DFT results

Task: estimate the DFT (r2SCAN) result for RbKP2O6 (C2).
Answer: atomic volume 16.6 Å³ per atom

Q: What does PBE0 give for KClO4 (perchlorate of potash) (I41/a, tetragonal)?
A: The computed Eg (direct) is 8.52 eV, the ρ is 2.45 g cm⁻³ and the decomposition energy (negative if stable) is 85 meV atom⁻¹.
As measured, KClO4 (Pnma) has a band gap of 6.0 eV (approximate value) and a density of 2520 kg/m³ (298 K).

Q: What does r2SCAN+rVV10 give for PbMn2O3(CO3) (P-1)?
A: The atomic volume is 11.3 Å³ per atom.

Q: What does DFT (r2SCAN) give for LiLuSn (F-43m, cubic)?
A: The ρ is 7.44 g cm⁻³, the decomposition energy (negative if stable) is 234 meV atom⁻¹, the E_coh is 3.49 eV per atom and the DOS(EF) is 0.12 per eV per atom.

Task: estimate the DFT-PBE result for LiIn5S4 (F-43m).
Answer: E_form -0.57 eV per atom

Q: What does DFT-PBE give for Cm2Mo3Si4 (P21/c, monoclinic)?
A: The maximum local moment m_max is 6.51 Bohr magnetons, the μ0M is 1.00 T, the abs(P(EF)) is 3 % and the energy advantage of parallel spin alignment over the best alternative arrangement is 4 meV per magnetic atom.

Task: estimate the DFT (r2SCAN) result for Zr5Cd (P-62m).
Answer: atomic volume 22.8 Å³ per atom

Task: estimate the DFT-PBE result for ReO3 (P42/mnm).
Answer: ρ 8.16 g cm⁻³, decomposition energy (negative if stable) 197 meV atom⁻¹ and E_coh 5.78 eV per atom
In the lab, ReO3 (cubic, Pm-3m) shows a density of 7.424 g/cm³ (293 K, X-ray density).

Task: estimate the DFT-PBE result for Zr3Rh3Sn2Si (P-62m, hexagonal).
Answer: E_form -0.74 eV per atom

Q: What does hybrid DFT (HSE06) give for TlOH (R-3m)?
A: The computed band-gap energy is 0.66 eV.

Task: estimate the r2SCANh result for Ba2EuNiTa2O9 (P-3m1).
Answer: computed Eg (direct) 1.50 eV and ρ 8.31 g cm⁻³

Task: estimate the DFT (r2SCAN) result for AlAsO4 (aluminum orthoarsenate) (P3121, trigonal).
Answer: incompressibility 35 GPa
Experiment gives it a bulk modulus of 36 GPa (trigonal).

Task: estimate the DFT (r2SCAN) result for Ra2BaUO6 (P-1).
Answer: ρ 7.26 g cm⁻³ and E_coh 5.93 eV per atom

Task: estimate the r2SCAN+rVV10 result for YFeBr (P-3m1) (no spin).
Answer: ρ 5.42 g cm⁻³, E_coh 4.44 eV per atom and DOS(EF) 0.799 per eV per atom

Q: What does r2SCAN+rVV10 give for Ba2EuO3 (R-3m, rhombohedral)?
A: The atomic volume is 18.7 Å³ per atom.

Task: estimate the DFT (r2SCAN) result for SrRu2Al9 (P6/mmm).
Answer: net magnetization 0.00 μ_B/atom

Q: What does DFT (r2SCAN) give for MgPtAu4 (P-6, hexagonal)?
A: The incompressibility is 149 GPa.

Q: What does r2SCAN+D4 give for Hg5O2I2 (P-1, triclinic)?
A: The ρ is 9.11 g cm⁻³ and the decomposition energy (negative if stable) is 49 meV atom⁻¹.

Task: estimate the DFT (r2SCAN) result for MnCoRuAs (P4/nmm, tetragonal).
Answer: maximum local moment m_max 3.46 Bohr magnetons, μ0M 1.15 T, abs(P(EF)) 90 % and energy advantage of parallel spin alignment over the best alternative arrangement 60.1 meV per magnetic atom

Q: What does r2SCAN+U give for Ba2VO4 (I4/mmm, tetragonal)?
A: The ρ is 6.09 g cm⁻³ and the decomposition energy (negative if stable) is 21 meV atom⁻¹.

Task: estimate the DFT-PBE result for KNaCdTe2 (P-1, triclinic).
Answer: E_form -0.80 eV per atom

Task: estimate the r2SCAN+rVV10 result for (H3O)I·H2O (Pmc21, orthorhombic).
Answer: computed band-gap energy 4.30 eV

Task: estimate the r2SCANh result for ZnInBS4 (I-4).
Answer: computed Eg (direct) 3.27 eV, ρ 3.71 g cm⁻³ and decomposition energy (negative if stable) 14 meV atom⁻¹

Q: What does DFT-PBE give for Hf4TaCuAu4 (P4/n, tetragonal)?
A: The net magnetization is 0.00 μ_B/atom.

Q: What does DFT (LDA) give for Th6PaRu3 (P63mc, hexagonal)?
A: The ρ is 12.93 g cm⁻³ and the DOS(EF) is 1.13 per eV per atom.

Q: What does DFT-PBE give for CaCrF4 (I4/mcm, tetragonal)?
A: The computed band-gap energy is 1.86 eV.

Task: estimate the DFT (r2SCAN) result for CaHg2 (P6/mmm, hexagonal).
Answer: net magnetization 0.00 μ_B/atom

Q: What does DFT (r2SCAN) give for PdHg (Pm-3m, cubic)?
A: The ρ is 14.54 g cm⁻³, the decomposition energy (negative if stable) is 16 meV atom⁻¹, the E_coh is 2.49 eV per atom and the DOS(EF) is 0.36 per eV per atom.
As measured, PdHg (potarite, P4/mmm) has a density of 15.09 g/cm³ (calculated from cell, X-ray).

Q: What does DFT (r2SCAN) give for Rb2PoCl6 (P42/m)?
A: The net magnetization is 0.00 μ_B/atom.

Q: What does DFT-PBEsol give for SmMgZn2 (Fm-3m, cubic)?
A: The f-electron excitation energy to the unoccupied bands in the Hubbard-I approximation is 5.3 eV.

Q: What does r2SCAN+D4 give for HgTe (mercury(II) telluride) (R-3m, rhombohedral)?
A: The E_form is -0.01 eV per atom.
Experiment gives HgTe (F-43m) a formation enthalpy of -7.6 kcal/mol (298 K).

Q: What does DFT-PBE give for Zr2BSe (P63/mmc, hexagonal) (no spin)?
A: The ρ is 6.43 g cm⁻³, the E_coh is 6.42 eV per atom and the DOS(EF) is 0.49 per eV per atom.